Calculated properties

formula & space group & case & functional & remark & result & experiment \\
\hline
PbCu2HgSeS3 & Cm & (11-1) surface & r2SCAN meta-GGA & perhaps lowered by a distortion & surface formation energy 0.3 J m-2 & - \\
SrNi$_{4}$As$_{2}$ & P4$_{2}$/mnm, No. 136 & - & r2SCAN meta-GGA & - & γ (most stable face and termination) 0.86 J m-2 & - \\
Zn$_{2}$BeO$_{3}$ & Imm2, No. 44 & - & r2SCAN meta-GGA & - & volume per atom 10 Å³/atom & - \\
BeHf$_{6}$N$_{4}$ & Cmcm, No. 63 & - & r2SCAN meta-GGA & - & bulk modulus 216 GPa & - \\
Li3Cu6Al & P21/m & - & r2SCAN meta-GGA & - & volume per atom 12 Å³/atom & - \\
MgFeCrO4 & Imma & (001) surface & r2SCAN+U & - & surface formation energy 1.4 J m-2 & - \\
Tl7AgTi8W8O40F8 & Cm & (100) surface & r2SCAN meta-GGA & perhaps lowered by a distortion & surface formation energy 0.7 J m-2 & - \\
Co$_{4}$Ni$_{15}$Ge & P4/mmm, No. 123 & double counting: fixed, kelvin: 600 & r2SCAN+DMFT at 600 K with a fixed double counting & - & magnetic-ion contribution to the states at the poorer edge of the DMFT gap (0 if there is no gap or a wide band sets it) 0.00 % & - \\
PdGeTe$_{4}$ & P2/m, No. 10 & - & r2SCAN+rVV10 & - & bulk modulus 65 GPa & - \\
(12$\bar{3}$5) Ra$_{4}$SrZr$_{5}$O$_{15}$ surface & R$\bar{3}$m, No. 166 & - & r2SCAN meta-GGA & - & surface formation energy 1.4 J m-2 & - \\
SrZn$_{5}$ & Pnma, No. 62 & - & r2SCAN meta-GGA & - & density ρ 6.13 g cm⁻³; energy above the convex hull of competing phases -26 meV per atom; atomisation energy per atom 1.79 eV per atom; total density of states (TDOS) at E$_{F}$ 0.39 per eV per atom & - \\
ThCu$_{5}$Al$_{7}$ & Imm2, No. 44 & - & r2SCAN meta-GGA & - & G-modulus 79 GPa; Young modulus 195 GPa & - \\
Bi2O2Te & I4/mmm & interstitial Cu & the study of a defect (r2SCAN, against HSE06's band edges) & - & ΔE$_{f}$ of the defect at midgap under optimal growth conditions for its formation 0.93 eV; formation energy of the interstitial with the Fermi level at midgap, referenced to the pure element 0.93 eV & - \\
ordered Sn$_{0.25}$Ge$_{0.75}$O$_{2}$ & Immm, No. 71 & - & r2SCAN meta-GGA & - & energy of the self-trapped hole level above the valence band maximum 1.23 eV; self-trapped hole (STH) binding energy 0.21 eV; O-site self-trapped hole (STH) level above the valence band edge 1.23 eV & - \\
(101) CaAl$_{4}$ surface & I4/mmm, No. 139 & - & r2SCAN meta-GGA & - & surface formation energy 0.8 J m-2 & - \\
ZrCoZn & Cmcm & - & r2SCAN meta-GGA & the magnetic order is undecided & net magnetic moment μ 0.0 μB per atom & - \\
TaTe5 & Cmcm & - & r2SCAN meta-GGA & - & net magnetic moment μ 0.0 μB per atom & - \\
α-Li$_{3}$BN$_{2}$ & - & - & r2SCAN meta-GGA & - & density ρ 1.77 g cm⁻³; energy above the convex hull of competing phases -208 meV per atom; atomisation energy per atom 4.37 eV per atom & Li3BN2 (α, tetragonal, P42212): density = 1.747 g/cm³ (calculated from X-ray cell) \\
Li$_{3}$Al$_{2}$ & R$\bar{3}$m, No. 166 & - & r2SCAN meta-GGA & - & volume per atom 16 Å³/atom & - \\
Zr5Ga3 & I4/mcm & - & r2SCAN meta-GGA & - & density ρ 6.89 g cm⁻³; energy above the convex hull of competing phases -5 meV per atom; atomisation energy per atom 5.21 eV per atom; total density of states (TDOS) at E$_{F}$ 0.59 per eV per atom & - \\
TaPd$_{6}$Ag & P4/mmm, No. 123 & - & r2SCAN meta-GGA & - & volume per atom 15 Å³/atom & - \\
Ta3Ge & I-4 & (100) surface & r2SCAN meta-GGA & - & surface formation energy 2.6 J m-2 & - \\
(001) Cu$_{4}$Ag$_{3}$ surface & I4/mmm, No. 139 & - & the study of adsorption in HSE06 (starting from r2SCAN's structures) & on one of two sides that nearly tie & HSE06 adsorption energy difference (COOH minus HCOO) 0.905 eV; HSE06 adsorption energy of HCOO -0.66 eV & - \\
PrBi & Fm-3m & - & r2SCAN meta-GGA & - & degree of elongation of the equilibrium particle shape 1; flatness of the Wulff construction 1; area fraction of the dominant facet family in the Wulff shape 100 %; area-weighted mean surface energy from the Wulff construction 0.52 J m-2; nanoparticle formation energy (size 5 nm) -1.046 eV per atom; sphericity of the Wulff shape 0.81 & - \\